DFT results

When an In atom (neighbours O at 2.09, 2.12, 2.14 and 2.21 Å; H at 1.75 Å; nearest metal Ga at 3.11 Å; 1.75 Å from the defect) at an O vacancy with one H 2.2 Å away (charge -1; as H on metal; the missing O was bonded to 4 In; the metals nearest to the vacant site are In at 1.8 Å, In at 2.0 Å, In at 2.4 Å, In at 2.6 Å and In at 3.7 Å) in amorphous phase of In-Ga-Zn-O with 3:1:1 cation stoichiometry is calculated with r2SCAN (remark: such values missed their lab check, which had only other elements; a learned potential made the glass; it may ionize in a larger cell; metals trap two of the electrons, and in HSE06 such forms are almost never as stable as charge +1), the indium-115 quadrupolar coupling C_Q is 282 MHz and the asymmetry ηQ of the quadrupole coupling tensor is 0.80.
When an In atom (bonded to 6 O at 2.06 to 2.54 Å) in amorphous phase of In-Ga-Zn-O with 4:1:1 cation stoichiometry (sample 5, generated by quenching, no defect introduced) is calculated with HSE06 on r2SCAN geometries (remark: such values missed their lab check, which had only other elements; a learned potential made the glass), the indium-115 quadrupolar coupling C_Q is -194 MHz.
We ran LAK on r2SCAN geometries on an In atom (bonded to 6 O; 3.01 Å from the defect) at interstitial H (charge -1; as H on metal; nearest metals In at 1.8 Å, In at 2.6 Å, In at 2.9 Å, In at 3.0 Å and In at 3.1 Å) in amorphous phase of In-Ga-Zn-O with 10:1:1 cation stoichiometry (remark: such values missed their lab check, which had only other elements; a learned potential made the glass; the structure isn't a minimum in HSE06; usually not the lowest form at this charge) and found that its indium-115 quadrupolar coupling C_Q is 221 MHz.
We ran r2SCAN on an In atom (with a share of the trapped electrons; neighbours O at 2.15, 2.17, 2.26 and 2.60 Å; nearest metal Zn at 2.61 Å; 3.01 Å from the defect) at interstitial H (charge -1; as a hydroxyl; nearest metals Zn at 2.4 Å, Zn at 2.5 Å, In at 2.7 Å, In at 3.0 Å and Zn at 3.1 Å) in amorphous phase of In-Ga-Zn-O with 5:1:3 cation stoichiometry (remark: such values missed their lab check, which had only other elements; a learned potential made the glass; it may ionize in a larger cell; metals trap two of the electrons, and in HSE06 such forms are almost never as stable as charge +1) and found that its indium-115 quadrupolar coupling C_Q is -280 MHz and its asymmetry ηQ of the quadrupole coupling tensor is 0.41.
We ran HSE06 on r2SCAN geometries on an In atom (bonded to 6 O; 3.15 Å from the defect) at interstitial H (charge +1; as a hydroxyl; nearest metals In at 2.4 Å, In at 2.4 Å, In at 2.8 Å, In at 2.9 Å and In at 2.9 Å) in non-crystalline In-Ga oxide of metal composition In:Ga = 3:1 (remark: such values missed their lab check, which had only other elements; a learned potential made the glass) and found that its indium-115 quadrupolar coupling C_Q is -296 MHz.
We ran r2SCAN on an In atom (bonded to 5 O; 2.77 Å from the defect) at an O vacancy with one H 4.0 Å away (charge +1; as H on metal; the missing O was bonded to 1 In and 2 Zn; the metals nearest to the vacant site are Zn at 1.8 Å, In at 2.2 Å, Zn at 2.3 Å, In at 2.8 Å and Ga at 3.1 Å) in a-InGaZnO4 model prepared by cooling at 270 K/ps (remark: such values missed their lab check, which had only other elements; a learned potential made the glass; includes a lasting rearrangement of the glass) and found that its indium-115 quadrupolar coupling C_Q is 245 MHz and its asymmetry ηQ of the quadrupole coupling tensor is 0.65.
We ran r2SCAN on an In atom (bonded to 5 O at 2.05 to 2.16 Å) in a-In2O3 (sample 6, generated by quenching, no defect introduced) (remark: such values missed their lab check, which had only other elements; a learned potential made the glass) and found that its indium-115 quadrupolar coupling C_Q is -127 MHz and its asymmetry ηQ of the quadrupole coupling tensor is 0.75.
When an In atom (with a share of the trapped electrons; neighbours O at 2.16, 2.16, 2.20 and 2.29 Å; nearest metal Ga at 2.91 Å; 1.46 Å from the defect) at an O vacancy (charge 0; the missing O was bonded to 2 In and 1 Ga; nearest metals In at 1.5 Å, In at 1.8 Å, Ga at 2.2 Å, In at 3.6 Å and Ga at 3.7 Å) in amorphous phase of In-Ga-Zn-O with 3:2:1 cation stoichiometry is calculated with r2SCAN (remark: such values missed their lab check, which had only other elements; a learned potential made the glass; the structure isn't a minimum in HSE06), the indium-115 quadrupolar coupling C_Q is 178 MHz and the asymmetry ηQ of the quadrupole coupling tensor is 0.47.
We ran LAK on r2SCAN geometries on an In atom (bonded to 4 O; 3.63 Å from the defect) at an O vacancy holding one H (charge -1; as H on metal; the missing O was bonded to 4 In; nearest metals In at 1.7 Å, In at 2.4 Å, In at 2.5 Å, In at 2.5 Å and Zn at 2.8 Å) in non-crystalline In-Zn oxide of metal composition In:Zn = 2:1 (remark: such values missed their lab check, which had only other elements; a learned potential made the glass; it may ionize in a larger cell; metals trap two of the electrons, and in HSE06 such forms are almost never as stable as charge +1; includes a lasting rearrangement of the glass) and found that its indium-115 quadrupolar coupling C_Q is 299 MHz.
When an In atom (bonded to 6 O; 3.79 Å from the defect) at an O vacancy holding one H (charge -1; as H on metal; the missing O was bonded to 1 In, 1 Ga and 1 Zn; nearest metals Zn at 1.7 Å, Ga at 1.7 Å, In at 2.3 Å, In at 2.8 Å and Zn at 3.2 Å) in amorphous phase of In-Ga-Zn-O with 2:1:3 cation stoichiometry is calculated with HSE06 on r2SCAN geometries (remark: such values missed their lab check, which had only other elements; a learned potential made the glass; it may ionize in a larger cell; metals trap two of the electrons, and in HSE06 such forms are almost never as stable as charge +1; the sign means little, as η is near 1), the indium-115 quadrupolar coupling C_Q is 226 MHz.
When an In atom (bonded to 6 O; 3.85 Å from the defect) at interstitial H (charge -1; as a hydroxyl; nearest metals Zn at 2.4 Å, Zn at 2.4 Å, Zn at 2.6 Å, Zn at 2.8 Å and In at 2.9 Å) in amorphous In-Zn oxide (In:Zn = 1:5) is calculated with LAK on r2SCAN geometries (remark: such values missed their lab check, which had only other elements; a learned potential made the glass; it may ionize in a larger cell; metals trap two of the electrons, and in HSE06 such forms are almost never as stable as charge +1), the indium-115 quadrupolar coupling C_Q is 134 MHz.
When an In atom (bonded to 4 O and 1 H; to 5 O without the defect; 1.95 Å from the defect) at interstitial H (charge -1; as H on metal; nearest metals Ga at 1.8 Å, In at 2.0 Å, In at 2.7 Å, Ga at 3.2 Å and In at 3.4 Å) in amorphous In-Ga oxide (In:Ga = 1:2) is calculated with LAK on r2SCAN geometries (remark: such values missed their lab check, which had only other elements; a learned potential made the glass; usually not the lowest form at this charge), the indium-115 quadrupolar coupling C_Q is 138 MHz.
We ran HSE06 on r2SCAN geometries on an In atom (bonded to 6 O; 2.83 Å from the defect) at two interstitial H from a split H2 (charge 0; as one H on metal and a hydroxyl; the metals nearest to either H are In at 1.8 Å, Zn at 2.3 Å, In at 2.6 Å, In at 2.8 Å and In at 3.2 Å) in non-crystalline In-Zn oxide of metal composition In:Zn = 5:1 (remark: such values missed their lab check, which had only other elements; a learned potential made the glass; the sign means little, as η is near 1) and found that its indium-115 quadrupolar coupling C_Q is 247 MHz.
When an In atom (bonded to 6 O; 3.64 Å from the defect) at an O vacancy holding one H (charge -1; as H on metal; the missing O was bonded to 1 Ga and 2 Zn; nearest metals Zn at 1.6 Å, Ga at 1.6 Å, Zn at 2.6 Å, Zn at 2.7 Å and Zn at 3.4 Å) in amorphous phase of In-Ga-Zn-O with 2:1:1 cation stoichiometry is calculated with HSE06 on r2SCAN geometries (remark: such values missed their lab check, which had only other elements; a learned potential made the glass; it may ionize in a larger cell; metals trap two of the electrons, and in HSE06 such forms are almost never as stable as charge +1), the indium-115 quadrupolar coupling C_Q is -123 MHz.
We ran r2SCAN on an In atom (bonded to 4 O at 2.03 to 2.18 Å) in amorphous phase of In-Ga-Zn-O with 2:1:2 cation stoichiometry (sample 6, generated by quenching, no defect introduced) (remark: such values missed their lab check, which had only other elements; a learned potential made the glass) and found that its indium-115 quadrupolar coupling C_Q is 235 MHz and its asymmetry ηQ of the quadrupole coupling tensor is 0.73.
We ran r2SCAN on an In atom (bonded to 5 O; 3.67 Å from the defect) at an O vacancy holding two H (charge 0; as two H on metals; the missing O was bonded to 3 In and 1 Zn; nearest metals In at 1.7 Å, Zn at 2.3 Å, In at 2.4 Å, In at 2.7 Å and In at 3.6 Å) in non-crystalline In-Zn oxide of metal composition In:Zn = 1:3 (remark: such values missed their lab check, which had only other elements; a learned potential made the glass) and found that its indium-115 quadrupolar coupling C_Q is 259 MHz and its asymmetry ηQ of the quadrupole coupling tensor is 0.71.
We ran HSE06 on r2SCAN geometries on an In atom (bonded to 5 O; 3.20 Å from the defect) at an O vacancy holding one H (charge +1; as H on metal; the missing O was bonded to 1 In and 2 Ga; nearest metals In at 1.6 Å, Ga at 1.9 Å, Ga at 3.2 Å, In at 3.2 Å and Ga at 3.3 Å) in non-crystalline In-Ga oxide of metal composition In:Ga = 2:1 (remark: such values missed their lab check, which had only other elements; a learned potential made the glass; includes a lasting rearrangement of the glass) and found that its indium-115 quadrupolar coupling C_Q is -244 MHz.
We ran LAK on r2SCAN geometries on an In atom (bonded to 4 O; to 5 O without the defect; 2.14 Å from the defect) at an O vacancy holding one H (charge -1; as H on metal; the missing O was bonded to 2 In and 2 Zn; nearest metals Zn at 1.7 Å, Zn at 2.0 Å, In at 2.1 Å, In at 2.1 Å and In at 3.1 Å) in amorphous phase of In-Ga-Zn-O with 1:1:2 cation stoichiometry (remark: such values missed their lab check, which had only other elements; a learned potential made the glass; it may ionize in a larger cell; metals trap two of the electrons, and in HSE06 such forms are almost never as stable as charge +1) and found that its indium-115 quadrupolar coupling C_Q is -178 MHz.
When an In atom (bonded to 5 O; to 6 O without the defect; 2.30 Å from the defect) at an O vacancy (charge +2; the missing O was bonded to 1 In and 2 Ga; nearest metals Ga at 2.2 Å, In at 2.3 Å, Ga at 2.7 Å, Ga at 2.9 Å and Ga at 3.3 Å) in amorphous In-Ga oxide (In:Ga = 1:5) is calculated with LAK on r2SCAN geometries (remark: such values missed their lab check, which had only other elements; a learned potential made the glass), the indium-115 quadrupolar coupling C_Q is 204 MHz.
We ran r2SCAN on an In atom (bonded to 6 O at 2.14 to 2.35 Å) in amorphous phase of In-Ga-Zn-O with 5:1:6 cation stoichiometry (sample 6, generated by quenching, no defect introduced) (remark: such values missed their lab check, which had only other elements; a learned potential made the glass) and found that its indium-115 quadrupolar coupling C_Q is 81 MHz and its asymmetry ηQ of the quadrupole coupling tensor is 0.89.
We ran HSE06 on r2SCAN geometries on an In atom (with a share of the trapped electrons; neighbours O at 2.08, 2.22, 2.25 and 2.56 Å; nearest metal Ga at 2.68 Å; 5.34 Å from the defect) at interstitial H (charge -1; as a hydroxyl; nearest metals Ga at 2.6 Å, Ga at 2.6 Å, Ga at 2.8 Å, Ga at 3.4 Å and Zn at 3.4 Å) in amorphous phase of In-Ga-Zn-O with 2:3:1 cation stoichiometry (remark: such values missed their lab check, which had only other elements; a learned potential made the glass; it may ionize in a larger cell; metals trap two of the electrons, and in HSE06 such forms are almost never as stable as charge +1) and found that its indium-115 quadrupolar coupling C_Q is -358 MHz and its asymmetry ηQ of the quadrupole coupling tensor is 0.59.
When an In atom (bonded to 6 O; 3.06 Å from the defect) at interstitial H (charge -1; as a hydroxyl; nearest metals Zn at 2.4 Å, Zn at 2.5 Å, In at 2.9 Å, Zn at 3.0 Å and In at 3.1 Å) in amorphous In-Zn oxide (In:Zn = 1:2) is calculated with LAK on r2SCAN geometries (remark: such values missed their lab check, which had only other elements; a learned potential made the glass; it may ionize in a larger cell; metals trap two of the electrons, and in HSE06 such forms are almost never as stable as charge +1; includes a lasting rearrangement of the glass), the indium-115 quadrupolar coupling C_Q is 143 MHz.
When an In atom (bonded to 5 O; 3.79 Å from the defect) at interstitial H (charge -1; as H on metal; nearest metals Zn at 1.6 Å, In at 2.0 Å, Zn at 2.4 Å, Zn at 2.7 Å and Zn at 3.1 Å) in non-crystalline In-Zn oxide of metal composition In:Zn = 1:1 is calculated with LAK on r2SCAN geometries (remark: such values missed their lab check, which had only other elements; a learned potential made the glass; usually not the lowest form at this charge; includes a lasting rearrangement of the glass), the indium-115 quadrupolar coupling C_Q is 174 MHz.
We ran LAK on r2SCAN geometries on an In atom (bonded to 5 O; 3.83 Å from the defect) at an O vacancy (charge +2; the missing O was bonded to 1 In and 3 Zn; nearest metals Zn at 1.8 Å, Zn at 2.0 Å, Zn at 2.2 Å, In at 2.4 Å and Ga at 3.5 Å) in amorphous phase of In-Ga-Zn-O with 1:1:4 cation stoichiometry (remark: such values missed their lab check, which had only other elements; a learned potential made the glass) and found that its indium-115 quadrupolar coupling C_Q is 262 MHz.